crystal & space group & case & expt. & method & theoretical VBM–CBM gap [eV] \\
\hline
tristrontium tungstate (Sr3WO6) & No. 12 & - & - & CAM-B3LYP & 7.53 \\
In5GaSb6 & C222 & - & - & rMS-RPBEl & 0.00 \\
ordered WSSe0.5Te0.5 & - & 2D slab & - & HSEsol & 1.86 \\
ordered Cd0.6Hg0.4Se & No. 44 & - & - & N12-SX & 0.74 \\
V6MnCo & Cmmm & Cmmm order & - & HISS & 0.00 \\
ordered K2CuAs0.5Sb0.5 & No. 38 & -3% strain applied along the [100] axis & - & DD-RSH-CAM & 1.99 \\
GaCdTiMg & No. 47 & (010) biaxial strain, ε = -0.5% & - & LDA+SOC & 0.00 \\
21R-carborundum & - & under +6.75% shear between [1-100] and [0001] & unstrained SiC (21R, R3m): band gap 2.85 eV (indirect, exciton energy gap (exciton binding energy not added), low temperature, optical absorption and luminescence) & MS1 & 1.90 \\